{"compound": "rhombohedral Gd2Fe17", "space_group": "No. 166", "method": "r2SCAN", "volume-specific absorption cross-section σ_abs/V of a small sphere in H₂O (400–700 nm) [μm²/μm³]": 14, "volume-specific absorption cross-section σ_abs/V of a small sphere in H₂O (700–1350 nm) [μm²/μm³]": 5.4}
{"compound": "Tl2Au2P2Se6", "space_group": "C2/m", "method": "r2SCAN+rVV10", "conduction-band density-of-states effective mass [mₑ]": 0.49, "conduction band effective density of states N_c at room temperature [cm^-3]": 8.6e+18, "energy of the next conduction band above the lowest one [eV]": 0.29, "effective hole mass [mₑ]": 0.83, "hole density-of-states effective mass [mₑ]": 1.4, "effective DOS N_v (T = 300 K) [cm^-3]": 4e+19}